amorphous 2:1:2 indium-gallium-zinc oxide, O atom (neighbours Ga at 1.88 Å (which has 3 O), Ga at 1.88 Å (5 O), Zn at 2.32 Å (5 O), In at 2.51 Å (5 O); 3.17 Å from the defect) at an O vacancy (charge +1; the missing O was bonded to 1 In and 2 Ga; nearest metals Ga at 1.6 Å, Ga at 2.0 Å, In at 2.5 Å, Zn at 3.4 Å and Zn at 3.5 Å) / LAK on r2SCAN geometries (remark: not checked against measurements; a learned potential made the glass; the structure isn't a minimum in HSE06; it may ionize in a larger cell; this form is never the stable one in HSE06) / isotropic ¹⁷O hyperfine coupling: -36.1 MHz / principal ¹⁷O hyperfine value (smallest in size): -25.8 MHz / principal ¹⁷O hyperfine value (middle in size): -26.0 MHz / principal ¹⁷O hyperfine value (largest in size): -56.5 MHz
gaseous In(triaz), triaz: 1,3-diisopropyltriazenido / PBE0-D3(BJ) / dipole moment: 0.22 D / HOMO energy: -5.70 eV / calculated HOMO-LUMO gap: 4.05 eV / zero-point energy: 532.3 kJ/mol / standard entropy at 298 K: 483 J/(mol K) / harmonic wavenumber of the strongest infrared band: 1426 cm-1
CH3CH2OH(ad) → CH3CH2O(ad) + H(ad) on Cp/Ru(0001) (Cp precoverage 1.9 × 10¹⁴ cm⁻²), 1.59 nm² surface supercell / RPBE//rev-vdW-DF2 (remark: not checked against measurements) / reaction energy (each species adsorbed separately): -0.52 eV
amorphous InGaZnO4 (cooled at 270 K/ps), O atom (bonded to 1 In, 1 Ga and 1 Zn; 3.62 Å from the defect) at an O vacancy holding two H (charge 0; as two H on metals; the missing O was bonded to 3 Zn; nearest metals Zn at 1.6 Å, Zn at 2.1 Å, Zn at 2.3 Å, Zn at 3.1 Å and In at 3.7 Å) / DFT (r2SCAN) (remark: not checked against measurements; a learned potential made the glass; with the core hole its sign may differ) / initial-state O 1s binding-energy shift (relative to its element's mean in the defect-free film): 0.41 eV / initial-state O 1s binding-energy shift (relative to the same atom without the defect): -0.10 eV
gaseous Ru(Me-amd)(CO), name: carbonyl(N,N'-dimethylacetamidinato)ruthenium / PBE0-D3(BJ)//ωB97X-D3(BJ) / electronic energy of the quartet relative to the doublet: 0.33 eV
α-cristobalite SiO2(101) with 4.9 NH2 per nm², band of the C-H stretch of CH2 bonded to C and N (the lower in wavenumber of 2 such; 5 modes per cell) at the reacting site after the step N-H* + Hf(NEtMe)4 → N-Hf(NEtMe)3* + HNEtMe, 1.6 nm² cell / r2SCAN+rVV10 (remark: not checked against measurements; one of several forms of this termination; the product may have lower forms) / infrared intensity (per cell, field normal to the surface): 54 km/mol
CH3N(C)CH* → CH3NCH* + C* on Rh(111) / r2SCAN+rVV10//rev-vdW-DF2 (remark: the same calculation in rev-vdW-DF2 missed its lab check; the slab's lower magnetic state isn't used) / activation barrier from the adsorbed reactant: 0.73 eV
OH-terminated amorphous Al2O3 (7.2 OH nm⁻²), dicarbonyl(methylcyclopentadienyl)(nitrosyl)molybdenum adsorbed on a full inhibitor layer of bis(dimethylamino)dimethylsilane (bound by SiMe2(NMe2)2 + H* → SiC4H12N* + C2H7N; 1.8 per nm²), 1.11 nm² surface unit cell / transition-state theory on ωB97M-V//r2SCAN+rVV10 (remark: not checked against measurements; one patch of a glass that a learned potential made; the slab has a lower form; with estimated vibrations) / Arrhenius activation energy of molecular desorption (250 °C): 0.60 eV / log10 of the rate constant of molecular desorption in s⁻¹ (150 °C): 10.8 / log10 of the rate constant of molecular desorption in s⁻¹ (250 °C): 12.1 / log10 of the rate constant of molecular desorption in s⁻¹ (350 °C): 13.1
monoclinic ZrO2, H at an interstitial site, charge 0, spin 1/2, about C1 symmetry, nucleus: Zr with 7 O at 2.13 to 2.26 Å and 1 H at 2.36 Å, with the most spin / PBEsol on HSE06 geometries (remark: hardly checked against measurements for such a metal; this charge is never the stable one; the orbital term is left out, and may be large; the isotropic part lacks core polarization) / axial ⁹¹Zr hyperfine coupling b (A∥ = a + 2b): -8.81 MHz
the aqueous cleavage of the Si-N bond of Si(OSiH3)2(OH)-NHSiH3 (a cluster model of silicon oxynitride) by OH⁻, 3 further explicit waters, etchant at 1 mol/L, associative path / PBE0-D3(BJ)/SMD//B3LYP-D4 (remark: this method missed its lab check; ωB97M-V's Si-N barriers are far below those from measured etch rates) / Gibbs energy barrier at 25 °C (largest rise from the reactants or any minimum reached first): 50.6 kJ/mol / log10 of the Eyring rate per bond in s⁻¹ (25 °C, 1 mol/L of etchant): 3.9
bare (110) face of molybdenum, reaction Mo(MeCp)(CO)2(NO) → O* + C8H7MoNO2* (Mo(MeCp)(CO)2(NO) = dicarbonyl(methylcyclopentadienyl)(nitrosyl)molybdenum) at a full inhibitor layer of acetylacetone (enol) (bound by Hacac → C5H7O2* + ½ H2; 3.3 per nm²), A = 1.54 nm², P = 10 Pa / transition-state theory on r2SCAN+rVV10 (remark: not checked against measurements; a higher saddle may lie on the way; the inhibitors move aside, over an unknown barrier; with estimated vibrations) / Arrhenius activation energy of the reaction from the adsorbed state (250 °C): 1.97 eV / log10 of the prefactor of the reaction from the adsorbed state in s⁻¹ (250 °C): 9.6 / log10 of the rate constant of the reaction from the adsorbed state in s⁻¹ (250 °C): -9.4 / log10 of the reaction probability per collision (250 °C): -22.1
gas-phase reaction SiH2Et2 → SiH2Et + Et / a collision-limit estimate on PBE0-D3(BJ) (remark: not checked against measurements) / log10 of an upper bound on the high-pressure rate constant in s⁻¹ (200 °C): -17.5 / log10 of an upper bound on the high-pressure rate constant in s⁻¹ (300 °C): -10.9 / log10 of an upper bound on the high-pressure rate constant in s⁻¹ (400 °C): -6.3
bare C54-TiSi2(001), surface Si atom (bonded to 2 Si and 4 Ti, and to Si of the adsorbate; 0.1 Å below the adsorbate-free surface's top heavy atom) beside reacted trisilylamine (split into H8NSi3 (on Si and Ti) and H (on Si and Ti)), coverage 0.64 per nm² / r2SCAN ΔSCF on r2SCAN+rVV10 geometries (remark: its lab check passed, but had no case like this; the thin slab distorts; the surface is metastable, as it has a lower form; other products may be lower) / core-level Si 2p3/2 binding energy (from the Fermi level, calibrated to one measured line): 99.13 eV / core-level Si 2p3/2 binding-energy shift (relative to the substrate's own line): 0.15 eV / initial-state part of the Si 2p3/2 shift (relative to the substrate's own line): 0.17 eV / final-state (screening) part of the Si 2p3/2 shift (relative to the substrate's own line): -0.02 eV
H/Si(100)-(2×1) (1 H on each dimer atom), ordered monolayer of the alkyne C14H26 (Si-H* + R-C≡CH → Si-CH=CHR*, R = dodecyl), 3.38 molecules per square nanometre, with 2 in the computational cell / optB88-vdW on rev-vdW-DF2 geometries (remark: this kind of calculation missed its lab check; such changes were mostly too negative) / change in work function on coating (the step in the vacuum level, with no band bending): -0.85 eV
perovskite SrTiO3 with 1 Y for Ti and 1 Ta for Ti in 4 formula units, lowest arrangement found, stress-free, space group P1 / r2SCAN+rVV10 (remark: not checked against measurements) / mean bond length of Ta: 1.982 Å / shortest bond of Ta: 1.952 Å / effective coordination number of Ta: 5.9 / largest displacement of Ta from its ideal site: 0.07 Å / largest displacement of O from its ideal site: 0.58 Å
hydroxylated monoclinic HfO2(-111), with 2.3 terminal OH and 2.3 bridging OH per nm², C atom (in C2F3O2; bonded to 3 F and C) of reacted CF3COOH (split into C2F3O2 (on Hf) and H (on O)), coverage 0.76 per nm² / r2SCAN+rVV10 (remark: other products may be lower) / shortest bond length C-F: 1.33 Å / longest bond length C-F: 1.35 Å / bond length C-C: 1.55 Å / height above the adsorbate-free surface's top heavy atom: 2.3 Å
gaseous B(OH), name: hydroxoboron / CCSD(T)//ωB97X-D3(BJ) (remark: not checked against measurements) / vertical ionization energy: 9.98 eV / adiabatic ionization energy: 9.76 eV
gas-phase dissociation MoCp(OMe)2 → MoCp(OMe) + OCH3 / r2SCAN-D4//ωB97X-D3(BJ) (remark: not checked against measurements) / bond dissociation energy at 0 K: 3.19 eV
reaction TaCp(CO)4* → Ta(cyclo[CCHCHCHCH])(CO)4* + H* on Si-terminated TaSi2(10-12) / optB88-vdW//rev-vdW-DF2 (remark: this method puts whole depositions too far uphill; the surface itself rearranges) / reaction energy (each species adsorbed separately): -0.46 eV
HfSiO4 in I41/amd, N on O's site next to a vacancy of O, charge +2, spin 1/2, about Cs symmetry, nucleus: O with 1 Si at 1.63 Å and 2 Hf at 2.12 to 2.30 Å, 2.71 Å from the atom with the most spin, mean of 2 alike / DD-PBE0 on HSE06 geometries / isotropic ¹⁷O hyperfine coupling a: -12.8 MHz / axial ¹⁷O hyperfine coupling b (A∥ = a + 2b): -5.17 MHz / net spin on the atom (in its Voronoi cell): 0.029 electrons
amorphous Si3N4 with surface densities of 4.3 NH2 and 4.3 NH per nm², reaction [C5H7O2]* + Ru(PhEt)(Et-chd) → [C5H7O2]Ru(PhEt)* + Et-chd (Ru(PhEt)(Et-chd) = (1-ethyl-1,4-cyclohexadiene)(ethylbenzene)ruthenium) at a full inhibitor layer of acetylacetone (enol) (bound by Hacac + NH2* → C5H7O2* + NH3; 3.4 per nm²), less one molecule per cell,, A = 1.16 nm², P = 10 Pa / transition-state theory on r2SCAN+rVV10 (remark: not checked against measurements; its edge-sharing tetrahedra may be unusually reactive; no saddle was found; one patch of a glass that a learned potential made; the products lie above the transition state; the slab has a lower form; with estimated vibrations) / log10 of the net rate per site in s⁻¹, ignoring competing reactions (150 °C): -20.9 / log10 of the net rate per site in s⁻¹, ignoring competing reactions (250 °C): -16.0 / log10 of the net rate per site in s⁻¹, ignoring competing reactions (350 °C): -12.6
gas-phase reaction Si(NHtBu)(OMe)3 → Si(OMe)3 + NHtBu / a collision-limit estimate on ωB97M(2)//PBE0-D3(BJ) (remark: not checked against measurements) / log10 of an upper bound on the high-pressure rate constant in s⁻¹ (200 °C): -30.7 / log10 of an upper bound on the high-pressure rate constant in s⁻¹ (300 °C): -21.7 / log10 of an upper bound on the high-pressure rate constant in s⁻¹ (400 °C): -15.4
Al3Sc in Pm-3m, Na migration by the vacancy mechanism, on Al's site, paired with a vacancy of Al / RPBE on r2SCAN geometries (remark: not checked against measurements) / solute-vacancy binding energy (positive if they attract): 0.04 eV
an extra Ag atom in amorphous Na2Si2O5, charge -1, Fermi level at mid-gap, mean over cells' lowest sites / r2SCAN+rVV10 on r2SCAN geometries (remark: not checked against measurements; a learned potential made the glass) / solution energy (against bulk Ag): 3.65 eV / solution energy (against a free Ag atom): 0.48 eV